Formula	Symmetry	System	Method	Remark	Result
monoclinic zirconium oxide	P2$_{1}$/c, no. 14	point defect Pd$_{Zr}$, net spin 2 μB at charge +2 and 1 μB at charge +1, in a metastable form at charge +1	HISS	the same atoms are lower as another defect; such values missed their lab check	relaxation energy (charge +2, from the geometry of charge +1) 1.16 eV; Huang Rhys factor (charge +2, from the geometry of charge +1) 33; effective phonon energy (charge +2, along the +2/+1 configuration coordinate) 30 meV; relaxation energy (charge +1, from the geometry of charge +2) 1.08 eV; Huang Rhys factor (charge +1, from the geometry of charge +2) 29; effective phonon energy (charge +1, along the +2/+1 configuration coordinate) 32 meV
molybdenum	Im$\bar{3}$m, no. 229	substitutional-interstitial Mg-C pair (Mg on the Mo site), 108-site supercell, 2.24 Å apart, sharing 4 host neighbours, C beside 5 Mo	PBEsol on rescaled r2SCAN geometries	not checked against measurements; the interaction reaches far, so further shells and periodic images may matter	binding energy (positive if they attract) 0.094 eV
monoclinic HfO2	P21/c	Ba on Hf's site, charge -1, spin 1/2, about C1 symmetry	r2SCAN on HSE06 geometries	this charge is never the stable one	net spin on all the Ba atoms 0.02 electrons; net spin on all the Hf atoms -0.02 electrons; net spin on all the O atoms 1.00 electrons
InAlP$_{2}$	P$\bar{4}$m2, no. 115	point defect Na$_{i}$	r2SCAN with HSE06 band edges + a hydrogenic model with r2SCAN's band mass	a lower state may be missing	transition level above valence band (+1/0) 2.22 eV; transition level below conduction band (+1/0) 0.05 eV
Pt_Ti in a-TiB$_{2}$	-	mean over sites	r2SCAN	a learned potential made the glass	Bader charge of Pt -0.70 e; Bader volume of Pt 18.2 Å³; magnetic moment of Pt 0 μB; distance from Pt to its nearest atom 2.19 Å
manganese-doped silicon (Fd-3m) with a substitutional dopant concentration of 7.7×10²⁰ cm⁻³ (1.56 at.%)	-	periodic array of neutral dopants, at the undoped r2SCAN lattice, site symmetry -43m, no spin-orbit coupling	HSE06 on r2SCAN geometries	not checked against measurements; the valence band edge is ill-defined	shift on doping of the lowest level into which the valence band edge splits (majority spin) -0.319 eV; spectral weight of the lowest level into which the valence band edge splits (majority spin) 59 %; shift on doping of the second-lowest level into which the valence band edge splits (majority spin) 0.882 eV; spectral weight of the second-lowest level into which the valence band edge splits (majority spin) 38 %
rutile TiO2	P42/mnm	Pt on Ti's site, charge +1, spin 1/2, about C1 symmetry, nucleus: Ti with 6 O at 1.82 to 2.12 Å, 2.12 Å from the atom with the most spin	r2SCAN on HSE06 geometries	hardly checked against measurements for such a metal; in a test radical the isotropic part was over 25% off the all-electron value	isotropic ⁴⁷Ti hyperfine coupling a 2.21 MHz; axial ⁴⁷Ti hyperfine coupling b (A∥ = a + 2b) -0.15 MHz
amorphous indium gallium oxide with an atomic In:Ga ratio of 1:2	-	O atom (neighbours Ga at 1.81 Å (which has 4 O), In at 2.08 Å (5 O), In at 2.26 Å (5 O); 2.54 Å from the defect) at an O vacancy (charge 0; the missing O was bonded to 2 In and 1 Ga; nearest metals Ga at 1.5 Å, In at 1.8 Å, In at 2.3 Å, Ga at 3.4 Å and Ga at 3.4 Å)	LAK on r2SCAN geometries	such values missed their lab check; a learned potential made the glass	quadrupole coupling C_Q of ¹⁷O 5.84 MHz; field-gradient asymmetry η 0.36
hexagonal lanthanum(III) oxide	P$\bar{3}$m1, no. 164	point defect Pd$_{i}$	r2SCAN with HSE06 band edges	a further charge may be stable; a lower state may be missing	lowest stable charge -2 e
GaF3(01-12) at its fivefold site	-	ligand transfer F* + SiCl3(CH3) → Cl* + SiFCl2(CH3), which hands Cl to a top Ga atom (originally bonded to 5 F), 2.01 nm² cell	RPBE//r2SCAN+rVV10	not checked against measurements	energy of the most strongly bound state found (relative to the separated reactants) -0.28 eV
CH$_{3}$CH(CH$_{3}$)N on the Co/Si-terminated (110) surface of CoSi$_{2}$	-	-	r2SCAN+rVV10//rev-vdW-DF2	the same calculation in rev-vdW-DF2 missed its lab check	formation energy (against CH4(g), NH3(g) and H2(g)) 1.21 eV
corundum (aluminium oxide)	-	(C$_{Al}$–Zn$_{Al}$) defect complex, charge +1, C1 symmetry, local vibrational mode: the 3rd highest of 3, mostly of atoms other than the defect's C	PBEsol at r2SCAN's lattice	its lab check passed, but had no case like this	harmonic wavenumber 1036 cm-1
gaseous SnH2F	-	name: fluorodihydridotin	binary-encounter-Bethe (BEB) theory on G0W0 levels//ωB97X-D3(BJ)	not checked against measurements	total electron-impact ionization cross section at 10 eV 0.0859 Å²; total electron-impact ionization cross section at 12 eV 0.315 Å²; total electron-impact ionization cross section at 15 eV 0.951 Å²; total electron-impact ionization cross section at 20 eV 2.30 Å²; total electron-impact ionization cross section at 30 eV 4.14 Å²; total electron-impact ionization cross section at 50 eV 5.51 Å²
Al(C$_{2}$H$_{5}$)$_{2}$* → Al(C$_{2}$H$_{5}$)* + C$_{2}$H$_{5}$* on Al-terminated Ni$_{2}$Al$_{3}$(10$\bar{1}$1)	-	-	optB88-vdW//rev-vdW-DF2	the same calculation in rev-vdW-DF2 missed its lab check; the saddle has no imaginary mode on a rigid slab	activation barrier from the adsorbed reactant 0.00 eV
α-cristobalite SiO$_{2}$ (101) with silanol number α$_{OH}$ = 4.9 nm⁻² (single silanols)	-	O atom (in CH5O3Si; bonded to O and Si) of the adsorbed product of the step O-SiH2Me* + O3 → O-SiHMe(OOOH)* (earlier: SiH3Me binds at O-H and loses H as H2), coverage 0.61 per nm²	r2SCAN+rVV10	the product may have lower forms	bond length O-O 1.46 Å; bond length O-Si 1.67 Å; height above the adsorbate-free surface's top heavy atom 2.1 Å
the gas-phase dissociation Pt(CO)3(py)⁺ → Pt(CO)2(py) + CO⁺	-	py: pyridine	ωB97M-V//ωB97X-D3(BJ)	not checked against measurements	dissociation energy at 0 K 7.85 eV
I adsorbed on clean Rh(100), coverage 3.5 nm⁻²	-	removal of one surface atom as RhI3(g), 1.15 nm² cell	r2SCAN+rVV10	not checked against measurements; an upper bound; its electronic state is in doubt; r2SCAN+rVV10's magnetism here may be an artefact	removal energy (at the easiest site found, with any ligands taken from the surface) 10.63 eV
CuCl$_{2}$(001) surface	-	ligand transfer Cl* + Sn(acac)2 → acac* + SnCl(acac), which hands acac to a top Cu atom (originally bonded to 4 Cl), 1.67 nm² cell	HSE06-D3(BJ)//r2SCAN+rVV10	not checked against measurements; a lower magnetic state may exist; its electronic state is in doubt; the product has a lower form	reaction energy (from the separated reactants to the separated products) 2.87 eV
Si–N bond cleavage in SiF$_{3}$-N(CH$_{3}$)$_{2}$ (a cluster model of SiCN) by H$_{3}$PO$_{4}$ in aqueous solution	-	3 further explicit waters, etchant at 1 mol/L, associative path	ωB97M-V/SMD//B3LYP-D4	this method missed its lab check	electronic energy of the reactant complex relative to the separated reactants -32.1 kJ/mol; electronic energy of the first transition state relative to the separated reactants (Si-O forms and 4 H transfers) -18.5 kJ/mol; electronic energy of the first intermediate relative to the separated reactants (adduct) -127.5 kJ/mol; electronic energy of the second transition state relative to the separated reactants (Si-O forms) -107.5 kJ/mol; electronic energy of the second intermediate relative to the separated reactants (adduct) -153.8 kJ/mol; electronic energy of the third transition state relative to the separated reactants (H transfer) -141.6 kJ/mol
amorphous In-Zn oxide (In:Zn = 1:2)	-	O atom (bonded to 1 In and 3 Zn; 2.74 Å from the defect) at an O vacancy (charge +2; the missing O was bonded to 2 In and 2 Zn; nearest metals In at 2.2 Å, Zn at 2.2 Å, In at 2.3 Å, Zn at 2.8 Å and Zn at 3.4 Å)	LAK on r2SCAN geometries	such values missed their lab check; a learned potential made the glass; the sign means little, as η is near 1	quadrupole coupling C_Q of ¹⁷O 1.84 MHz
Hf$_{0.5}$Zr$_{0.5}$O$_{2}$ in the polar orthorhombic Pca2_1 phase	-	(101) film at 0% biaxial strain, one quasi-random Hf16Zr16O64 cell, uniform polarization reversal with oxygen crossing the cation planes, through Pbcm	PBEsol	the same calculation in r2SCAN+rVV10 missed its lab check; real films switch at far lower fields	intrinsic coercive field from the path's steepest slope (forward) 16.5 MV/cm; intrinsic coercive field from the path's steepest slope (backward) 16.5 MV/cm
gas-phase protolysis TaHCp2Cl2 + HCl → TaCp2Cl3 + H2	-	-	transition-state theory with Eckart tunneling on r2SCAN-D4//ωB97X-D3(BJ)	the same calculation in ωB97M-V missed its lab check on rates	log10 of the rate constant in cm³ molecule⁻¹ s⁻¹ (100 °C, high-pressure limit) -25.1; log10 of the rate constant in cm³ molecule⁻¹ s⁻¹ (200 °C, high-pressure limit) -22.7; log10 of the rate constant in cm³ molecule⁻¹ s⁻¹ (300 °C, high-pressure limit) -21.1; log10 of the rate constant in cm³ molecule⁻¹ s⁻¹ (400 °C, high-pressure limit) -20.0
bare Ru(0001)	-	band of the umbrella of CH3 bonded to three Ru (one mode per cell) at the reacting site after the step AlMe2(OiPr) → AlMe(OiPr)* + Me*, 1.0 nm² cell	r2SCAN+rVV10	such values missed their lab check in r2SCAN+rVV10; the product may have lower forms	harmonic wavenumber 1189 cm-1; harmonic wavenumber with D in place of H 893 cm-1
wurtzite AlN	P63mc	Ca on Al's site next to Zn on Al's site, charge -1, spin 1/2, about Cs symmetry, nucleus: Ca with 5 N at 2.18 to 2.89 Å, part of the defect, 2.19 Å from the atom with the most spin	HSE06	the isotropic part lacks core polarization	isotropic ⁴³Ca hyperfine coupling a -17.0 MHz; axial ⁴³Ca hyperfine coupling b (A∥ = a + 2b) -7.53 MHz